Computed values

formula	space group	system	theory	remark	result
AlGaIn₂As₄	I-42m, tetragonal	Pb replacing Ga, substituted fraction x = 1/5	r2SCAN+rVV10	doubtful	substitution energy E_sub 1.47 eV
Ti2Sn	-	(10-10) film, about 8 Å thick, with Ga for the outermost Sn	PBEsol	-	⟨dNN⟩ 2.621 Å; distance between the outermost atomic planes 6.629 Å; nearest-neighbour distance from a substitution site to the rest of the slab 2.538 Å
Ni₆CoGe₄	P3m1, trigonal	neutral native Ge interstitial, 33-atom supercell, referenced to the pure elements	PBEsol	-	defect formation energy 0.19 eV
Ag4Ta3NbO12	Im-3m	-	PBEsol	-	aggregate shear-wave velocity VS 3.247 km/s; Debye characteristic temperature from elastic data 468.5 K
Ti₃ZrC₂	P-3m1, trigonal	P replacing C (next to 6 Ti), substituted fraction x = 1/12	LDA	doubtful: it includes the strain energy of another functional's geometry	substitution energy E_sub -0.19 eV
Fe6AlGe	P-6m2	neutral Al-on-Fe antisite (site 2 of 2), 24-atom cell, from the pure elements	PBEsol	-	defect formation energy -0.18 eV
Mg2ZrO4	I41/amd	Au substituting for Mg, 1 in 8	LDA	doubtful	net spin magnetisation per cell 0.500 μB; highest spin magnetic moment among all atomic sites 0.235 μB
SnHfSe₂Te₂	P3m1, trigonal	-	mBEEF	-	N(E) within ~0.4 eV of EF 0.170 states/eV per atom